DFT results

Rh(CO)_ad → Rh_ad + CO_ad on O/Rh(111) (7.9 preadsorbed O atoms/nm²), surface cell area 1.01 nm² by rev-vdW-DF2 (remark: the layer rearranges into a higher form than its reference, and a lower one may exist; the search may have missed a lower arrangement of the layer) -> Rh-C separation at the saddle point for the dissociating bond 2.73 Å, transition-state imaginary-mode wavenumber with immobile slab atoms, sign dropped 37 cm-1, net Bader charge of the adsorbate at the transition state 0.13 e, zero-point vibrational energy correction to the forward reaction barrier -0.03 eV